Simulation summary

[WC] AgNa2LaI6 (space group R3): formation energy from the elements = -1.38 eV/atom
[r2SCAN meta-GGA] indium gallium aluminum phosphide In3Ga3Al2P8 (space group R3m): formation energy from the elements = -0.49 eV/atom
[HSE06 hybrid DFT] strontium calcium gold phosphide SrCa3Au4P4 (space group C2/m): calculated electronic band gap = 0.00 eV
[optB88-vdW] strontium silver telluride SrAg2Te2 (space group P-3m1): wavenumber of the lowest-lying optical phonon at the Brillouin zone centre (negative if imaginary) = 36.77 cm⁻¹